DFT results

Within rev-vdW-DF2, the reaction Ru(tmm)(CO)3* + O* → Ru(CO)3* + CH2C(CH2)CH2O* on Ru(10-15) (tmm: trimethylenemethane) (remark: this method puts whole depositions too far uphill) is found to have a ΔrE for separately adsorbed species of 0.36 eV.

Within RPBE//rev-vdW-DF2, the C–H activation step C5H6(a) → C5H5(a) + H(a) on molybdenum (110) (remark: not checked against measurements) is found to have a ΔrE for separately adsorbed species of -0.63 eV.

The etch step (*O)3Si(CH3) + HF(g) + H2O(g) → (*O)2SiF(CH3) + *OH + H2O(g) (HF breaking the Si-O back bond, with H2O as the proton's relay) on amorphous SiO2 with 4.1 Si-CH3 per nm² (at the Si that starts bonded to O at 1.62, O at 1.64, O at 1.67 and C at 1.85 Å, whose 1.62 Å bond breaks, 1.45 nm² cell) was studied in r²SCAN+rVV10 (remark: not checked against measurements; may include the release of crowding strain; one patch of a glass that a learned potential made; one site of one small amorphous model), where its reaction energy from separated reactants to separated products equals -0.21 eV and its E(adsorbed products) − E(separated reactants) equals -0.79 eV.